According to HSE06-D3(BJ)//r2SCAN+rVV10 with a CCSD(T) cluster correction, the etch step (*Si)3Si• + CH2F2(g) → (*Si)3SiF + CH2F(g) (the dangling bond taking F from CH2F2) on Si(111), with one H on each top Si atom (1.15 nm² cell) (remark: this method missed its lab check on barriers; semilocal DFT tends to lower or remove radicals' barriers) has an Ea (from the adsorbed state) of 1.43 eV, a transition-state energy relative to the separated reactants of 1.28 eV, a reverse activation energy relative to the adsorbed products of 2.03 eV and an effective barrier (largest energy rise from an earlier to a later state along the pathway, including desorption) of 1.43 eV.

According to HSE06-D3(BJ)//r2SCAN+rVV10, the reaction Cl* + aniline → NHPh* + HCl on (101)-oriented α-cristobalite SiO₂ capped with 4.9 Cl atoms per nm² of surface (1.63 nm² cell) (remark: r2SCAN+rVV10 missed its lab check on barriers) has an activation barrier relative to the adsorbed state of 1.11 eV and a transition-state energy relative to the separated reactants of 0.63 eV.

According to r2SCAN+rVV10, the reaction C2H4(g) → C2H4* (addition to dangling bonds; one C atom bonds to each site) at neighbouring atoms of two dimers in one row (bare Ge and bare Ge) on clean Si(001) 2×1 (2.36 nm² cell) (remark: this method missed its lab check on barriers; a state with two lone dangling bonds may have a lower, spin-polarized form) has an Ea from the adsorbed state of 0.24 eV, a transition-state energy relative to the separated reactants of -0.47 eV and an energy barrier of the reverse step of 0.97 eV.